Calculations on HfSe2 in P-3m1 (under -0.5% of biaxial strain in the (0001) plane) with GGA-PBE yield a calculated width of the largest electronic gap close to EF of 0.208 eV and a calculated electronic gap between occupied and empty levels of 0.208 eV. As measured, unstrained HfSe2 (P-3m1) has a band gap of 1.1 eV. Calculations on a Nb dopant on a Mo site (Nb(Mo)) in TaMoS4 in P-6m2, no. 187 (site fraction 1/4) with PET-OMat-S (machine-learned potential) (remark: doubtful: it includes the strain energy of another functional's geometry) yield a substitution energy of -0.7 eV. With GGA-PBE, we obtain for ordered Si0.5Ge2.5N4 in Pm, no. 6 a lattice parameter a of 8.040 Å, a b-axis length of 3.081 Å and a cell parameter along the c axis of 8.055 Å. With SevenNet-0 (machine-learned potential), we obtain for a (11-20) slab of Hf2ZrCN in R3m, no. 160 (film thickness 6.5 Å) a surface formation energy of 2.1 J m⁻². Calculations on Ba3PbS2O10 in Cm with PBE0@PBE yield a calculated electronic band gap of 5.5 eV. Calculations on a (110) slab of ordered Hf0.5Zr0.5N in P4/mmm, no. 123 (film thickness 9.0 Å) with PET-OMAD-S (machine-learned potential) yield a surface formation energy of 1.4 J m⁻². With RPBE, we obtain for Pb substituting for In (site 1 of 2) in YIn3N4 in Pmmm (16.7% Pb) (remark: doubtful: the average over energy may be far from the value at the Fermi level itself, and can even change the other way) a D(E) averaged from about 0.4 eV below to about 0.4 eV above EF of 0.176 states/eV per atom. Calculations on GeCSn14 in F-43m, no. 216 with r²SCAN yield a volumetric mass density of 5.720 g cm⁻³, an average nearest-neighbor distance ⟨dNN⟩ of 2.615 Å, a lattice parameter a of 12.66 Å, a mean interatomic distance between germanium and its 4 nearest neighbouring atoms of 2.663 Å and a mean interatomic distance between carbon and its 4 nearest neighbouring atoms of 2.356 Å.